| Formula | Space group | Case | Method | Remark | Result |
|---|---|---|---|---|---|
| NiAs-type IrSn | P63/mmc | Sb substituting for Ir, 8.33% Sb | DFT-r2SCAN | - | lattice constant a 4.105 Å; length of lattice vector c 5.513 Å; doped-site bond distance d<sub>avg</sub>, averaged over the 8 nearest neighbours 2.902 Å; atomic volume change ΔΩ/Ω<sub>0</sub> 3.634 % |
| Sb<sub>2</sub>Te<sub>3</sub>Se<sub>2</sub> | No. 8 | - | evGW@r²SCAN | doubtful | calculated VBM–CBM gap 0.50 eV |
| intermetallic V<sub>2</sub>Ir<sub>3</sub>Zn | No. 123 | - | DFT-r2SCAN | - | density of states N(E) averaged over approximately E<sub>F</sub> ± 0.4 eV 0.807 states/eV per atom |
| niobium manganese silicide (Nb<sub>2</sub>MnSi<sub>2</sub>) | No. 127 | substitutional germanium impurity at the silicon site (Ge<sub>Si</sub>), 1 in 12 | DFT-r2SCAN | not the ground state | substitutional energy 0.63 eV |
| kagome-staircase nickel orthovanadate | - | substitutional gallium impurity at the vanadium site (Ga<sub>V</sub>), 1 in 4 | vdW-DF-cx | doubtful: it includes the strain energy of another functional's geometry | substitutional energy 3.90 eV |
| ordered Sn<sub>0.5</sub>Ge<sub>0.1</sub>Si<sub>0.4</sub> | No. 8 | - | DFT-r2SCAN | - | lattice constant a 7.393 Å; length of lattice vector b 21.24 Å; length of lattice vector c 4.280 Å |
| potassium tungsten sulfide (K<sub>3</sub>WS<sub>4</sub>) | No. 217 | (001) surface plane, 15.2 Å film | DFT-HSE06 | - | calculated VBM–CBM gap 0.00 eV |
| potassium copper bismuth sulfide (KCuBi<sub>2</sub>S<sub>4</sub>) | No. 4 | substitutional silver impurity at the copper site (Ag<sub>Cu</sub>), 1 in 4 | DFT-PBEsol | - | calculated largest E<sub>g</sub> near the Fermi energy 0.581 eV; calculated highest occupied to lowest unoccupied eigenvalue gap 0.581 eV |
| NiCuAl3 | R3m | - | DFT-r2SCAN | - | density of states N(E) averaged over approximately E<sub>F</sub> ± 0.2 eV 0.368 states/eV per atom |
| Sc6O5 | C2/m | (010) surface, 4.7 Å film | DFT-HSE06 | - | electron work function 2.88 eV |
| (010)-oriented intermetallic CrFe<sub>2</sub>Rh<sub>3</sub> surface | No. 65 | 16.8 Å film | DFT-PBEsol | doubtful | surface energy γ 2.76 J/m² |
| intermetallic FeZn<sub>2</sub> | No. 141 | - | HSEsol | - | density of states N(E) averaged over approximately E<sub>F</sub> ± 0.4 eV 0.212 states/eV per atom; electron spin polarization in an energy window around E<sub>F</sub> -0.85 %; maximum spin magnetic moment on a single atom 3.023 μ_B |
| hafnium zirconium nitride (Hf<sub>3</sub>ZrN<sub>3</sub>) | No. 160 | substitutional boron impurity at the nitrogen site (B<sub>N</sub>) (site 3 of 3), 1 in 12 | DFT-HSE06 | - | density of states N(E) averaged over approximately E<sub>F</sub> ± 0.4 eV 0.350 states/eV per atom |
| (10-10)-oriented intermetallic SrNiCu<sub>2</sub> surface | No. 166 | 7.1 Å film | DFT-HSE06 | doubtful: it includes the strain energy of another functional's geometry | surface energy γ 1.12 J/m² |
| (010)-oriented intermetallic La<sub>5</sub>AuSn<sub>2</sub> surface | No. 55 | 12.8 Å film | BEEF-vdW | - | calculated VBM–CBM gap 0.00 eV |
| (001)-oriented ordered Ga<sub>0.2</sub>Al<sub>0.8</sub>N surface | No. 71 | 14.4 Å film | DFT (LDA) | - | valence band maximum below the vacuum level 4.84 eV |